DFT results

According to r2SCAN+rVV10, YOF(01-12) [R-3m] grown on W(111) [Im-3m] (remark: this method missed its lab check) has a static permittivity of the film along the normal of 12.0.

At the r2SCAN+rVV10 level, Ga2O3(0001) [R-3c] grown on W(111) [Im-3m] (remark: this method missed its lab check) shows a static permittivity of the film along the normal of 17.9.

According to r2SCAN+rVV10, YOF(01-12) [R-3m] grown on WN(0001) [P-6m2] (remark: this method missed its lab check) has a static permittivity of the film along the normal of 12.1.

According to r2SCAN+rVV10, Al2O3(100) [C2/m] grown on Nb(110) [Im-3m] (remark: this method missed its lab check) has a static permittivity of the film along the normal of 8.10.

According to r2SCAN+rVV10, LaOBr(001) [P4/nmm] grown on Co(10-10) [P63/mmc] (remark: this method missed its lab check) has a static permittivity of the film along the normal of 11.1.

According to r2SCAN+rVV10, HfSiO4(110) [I41/amd] grown on TiC(100) [Fm-3m] (remark: this method missed its lab check) has a static permittivity of the film along the normal of 11.4.

According to r2SCAN+rVV10, LaOBr(001) [P4/nmm] grown on IrO2(110) [P42/mnm] (remark: this method missed its lab check) has a static permittivity of the film along the normal of 11.1.

At the r2SCAN+rVV10 level, SiO2(001) [P41212] grown on TaN(100) [Fm-3m] (remark: this method missed its lab check) shows a static permittivity of the film along the normal of 3.87.

According to r2SCAN+rVV10, Y2SiO5(11-1) [C2/c] grown on Pt(111) [Fm-3m], which rearranged (remark: this method missed its lab check) has a static permittivity of the film along the normal of 11.5.

At the r2SCAN+rVV10 level, MgAl2O4(110) [Fd-3m] grown on NiAl(110) [Pm-3m] (remark: this method missed its lab check) shows a static permittivity of the film along the normal of 7.92.

According to r2SCAN+rVV10, HfO2(11-1) [P21/c] grown on WSi2(001) [I4/mmm] (remark: this method missed its lab check) has a static permittivity of the film along the normal of 16.8.

According to r2SCAN+rVV10, Fm-3m CaF2(110) on Im-3m Mo(110) (remark: this method missed its lab check) has a static permittivity of the film along the normal of 6.96.

At the r2SCAN+rVV10 level, Al2O3(100) [C2/m] grown on Al(100) [Fm-3m] (remark: this method missed its lab check) shows a static permittivity of the film along the normal of 8.13.

According to r2SCAN+rVV10, BN(0001) [P63/mmc] grown on graphene (remark: this method missed its lab check) has a static permittivity of the film along the normal of 3.26.

At the r2SCAN+rVV10 level, SrF2(111) [Fm-3m] grown on WN(10-10) [P-6m2] (remark: this method missed its lab check) shows a static permittivity of the film along the normal of 6.41.

At the r2SCAN+rVV10 level, AlGaN2(100) [Pmc21] grown on MoO2(101) [P42/mnm] (remark: this method missed its lab check) shows a static permittivity of the film along the normal of 8.74.